We ran vdW-DF-cx on zinc silicon nitride (space group P3m1) ((0001) plane strained biaxially by +0.75%) and found that its strain energy Es is 1.361 meV/atom and its direction-averaged in-plane stress σip (positive for tension) is 2.622 GPa. We ran GGA-PBEsol on MgCdSn₂O₆ (space group Pmn2₁) ((001) plane strained biaxially by -0.75%) and found that its strain energy Es is 1.385 meV/atom and its direction-averaged in-plane stress σip (positive for tension) is -2.318 GPa. We ran PBE+D3 on In₃GaSbAs₃ (space group Pm) ((001) plane strained biaxially by -2.25%) and found that its strain energy Es is 9.144 meV/atom and its direction-averaged in-plane stress σip (positive for tension) is -2.248 GPa. We ran GGA-PBEsol on α-cristobalite silicon(IV) oxide (under biaxial strain of +3.6% in the (001) plane, other dimensions fixed) and found that its strain energy Es is 5.296 meV/atom and its direction-averaged in-plane stress σip (positive for tension) is 1.793 GPa. When SnCSi₆ (space group P4̄2m) (+0.75% [001] uniaxial strain) is calculated with GFN1-xTB (tight binding), the strain energy Es is 0.293 meV/atom and the σ (uniaxial, tension positive) is 0.585 GPa. We ran GFN1-xTB (tight binding) on In₂PAs (space group P4̄m2) ((110) plane strained biaxially by +1%) and found that its strain energy Es is 1.015 meV/atom and its direction-averaged in-plane stress σip (positive for tension) is 0.591 GPa. When wurtzite boron nitride (-1.5% [112̄0] uniaxial strain) is calculated with MACE-MPA-0 (machine-learned potential), the strain energy Es is 3.488 meV/atom and the σ (uniaxial, tension positive) is -12.95 GPa. We ran rev-vdW-DF2 on a 2D sheet of GeBiSbS₄ (uniaxial strain of +1% in the sheet plane, transverse to the shortest primitive vector) and found that its strain energy Es is 0.434 meV/atom and its uniaxial membrane stress (negative in compression) is 0.829 N/m. We ran revPBE+D3(BJ) on SD-Li₂PNO₂ ((010) plane strained biaxially by +3%) and found that its strain energy Es is 10.63 meV/atom and its direction-averaged in-plane stress σip (positive for tension) is 5.820 GPa. We ran PET-OMAD-S (machine-learned potential) on hafnium zirconate (space group P4̄m2) ((001) plane strained biaxially by -1.2%) and found that its strain energy Es is 5.585 meV/atom and its direction-averaged in-plane stress σip (positive for tension) is -6.924 GPa. When tetragonal bismuth(III) oxybromide (+0.75% [100] uniaxial strain) is calculated with r2SCAN+D4, the strain energy Es is 0.328 meV/atom and the σ (uniaxial, tension positive) is 0.689 GPa. When cinnabar (HgS) (space group P3221) (-1% biaxial strain in the (0001) plane) is calculated with PBE+D3(BJ), the strain energy Es is 0.639 meV/atom, the direction-averaged in-plane stress σip (positive for tension) is -0.394 GPa and the harmonic average of the effective mass of holes over crystal directions is 0.981 mₑ. When Si4C3Ge (space group Amm2) (+1.6% uniaxial strain along [010]) is calculated with SevenNet-0 (machine-learned potential), the strain energy Es is 1.742 meV/atom and the σ (uniaxial, tension positive) is 2.717 GPa. We ran GGA-PBEsol on ferroelectric LiTaO3 (space group R3c) (+2.4% biaxial strain in the (11-20) plane) and found that its strain energy Es is 10.12 meV/atom and its direction-averaged in-plane stress σip (positive for tension) is 6.372 GPa. When ScBi2AlO6 (space group R3) (+3% biaxial strain in the (0001) plane, other dimensions held) is calculated with SCAN, the strain energy Es is 23.14 meV/atom and the direction-averaged in-plane stress σip (positive for tension) is 9.498 GPa. When In₃Al₂As₅ (space group Cm) ((001) plane strained biaxially by -1.5%) is calculated with r²SCAN, the strain energy Es is 4.250 meV/atom and the direction-averaged in-plane stress σip (positive for tension) is -1.741 GPa. When MgZn₃O₄ (space group I4̄2m) ((001) plane strained biaxially by +1.2%) is calculated with GGA-PBEsol, the strain energy Es is 0.822 meV/atom and the direction-averaged in-plane stress σip (positive for tension) is 1.108 GPa. We ran optB86b-vdW on HfPtS₄ (space group P2/m) ((100) plane strained biaxially by +2%) and found that its strain energy Es is 6.933 meV/atom and its direction-averaged in-plane stress σip (positive for tension) is 2.764 GPa. We ran GGA-PBEsol on AgCu₂Au (space group P3m1) ((101̄0) plane strained biaxially by -1.2%) (remark: doubtful) and found that its strain energy Es is 3.071 meV/atom and its direction-averaged in-plane stress σip (positive for tension) is -2.269 GPa. We ran PET-MAD-S 1.6 (machine-learned potential) on HfMo5CN5 (space group P3m1) (-2.25% biaxial strain in the (0001) plane) and found that its strain energy Es is 15.77 meV/atom and its direction-averaged in-plane stress σip (positive for tension) is -11.21 GPa. When yttrium monoaluminate (space group R3̄c) (under biaxial strain of +2.25% in the (0001) plane, other dimensions fixed) is calculated with SevenNet-0+D3(BJ) (machine-learned potential), the strain energy Es is 15.88 meV/atom and the direction-averaged in-plane stress σip (positive for tension) is 10.65 GPa. When TiVGeSi3 (space group C2) (+1.6% uniaxial strain along [001]) is calculated with PET-MAD-S 1.6 (machine-learned potential), the strain energy Es is 3.508 meV/atom and the σ (uniaxial, tension positive) is 5.052 GPa. When Pb3ZrTi2O9 (space group Pm) (+3.6% biaxial strain in the (001) plane) is calculated with MACE-MPA-0+D3(BJ) (machine-learned potential), the strain energy Es is 19.15 meV/atom and the direction-averaged in-plane stress σip (positive for tension) is 5.886 GPa. We ran PET-OMAD-S (machine-learned potential) on TiTaWMo (space group Cmm2) ((010) plane strained biaxially by -0.8%) and found that its strain energy Es is 1.571 meV/atom and its direction-averaged in-plane stress σip (positive for tension) is -2.006 GPa. When Pb₂TiSnO₆ (space group Pmm2) (+1.12% [100]/[001] shear strain) is calculated with MACE-MPA-0 (machine-learned potential), the strain energy Es is -1.020 meV/atom and the σ_shear is -0.445 GPa. When Li₂HgGeO₄ (space group C222₁) (-1.5% [010] uniaxial strain) is calculated with GGA-PBE, the strain energy Es is 0.716 meV/atom and the σ (uniaxial, tension positive) is -1.127 GPa. We ran SevenNet-l3i5 (machine-learned potential) on murashkoite (iron(III) phosphide) ((010) plane strained biaxially by +1%) and found that its strain energy Es is 1.492 meV/atom and its direction-averaged in-plane stress σip (positive for tension) is 2.199 GPa. When Si₂GeSn (space group R3m) ((0001) plane strained biaxially by -3.6%) is calculated with GFN1-xTB (tight binding), the strain energy Es is 29.75 meV/atom and the direction-averaged in-plane stress σip (positive for tension) is -5.214 GPa. When PtNi3Al4 (space group P4/mmm) (+2.4% biaxial strain in the (001) plane, other dimensions held) is calculated with r²SCAN (remark: doubtful: it includes the strain energy of another functional's geometry), the strain energy Es is 34.00 meV/atom. We ran PET-OMAD-S (machine-learned potential) on PtCoGeSi (space group Pm) ((100) plane strained biaxially by +3%) and found that its strain energy Es is 18.29 meV/atom and its direction-averaged in-plane stress σip (positive for tension) is 6.922 GPa. When a 2D sheet of stannic sulfide (+0.8% uniaxial strain along the shortest lattice vector) is calculated with GGA-PBEsol, the strain energy Es is 0.417 meV/atom and the uniaxial membrane stress (negative in compression) is 0.550 N/m. We ran vdW-DF-cx on antiperovskite Ti₃InN (+2.25% [110] uniaxial strain) and found that its strain energy Es is 1.040 meV/atom and its σ (uniaxial, tension positive) is 1.829 GPa.